First-principles data

1. aqueous scission of the Si-Si bond in SiHF-Si by OH⁻ together with N(CH₃)₄⁺ on the edge of a 10-atom silicon cage terminated with H, a cluster model of Si (100), associative reaction path, 1 M etchant as a preformed complex, 3 added explicit waters: r²SCAN-D4/SMD//B3LYP-D4 (remark: this method missed its lab check) free energy of the pre-reaction complex with respect to the isolated reactants at 25 °C 24.2 kJ/mol, Gibbs energy change from the separated reactants to the first intermediate (adduct) at 25 °C -20.5 kJ/mol, relative Gibbs energy ΔG of INT2 (bond cleaved, incoming group bound to the central atom, 25 °C, separated reactants as zero) -27.8 kJ/mol, ΔG‡ for H transfer via TS3 measured from the separated reactants at 25 °C -32.8 kJ/mol, Gibbs energy ΔG of the post-reactive complex relative to the reactants at infinite separation (25 °C) -99.7 kJ/mol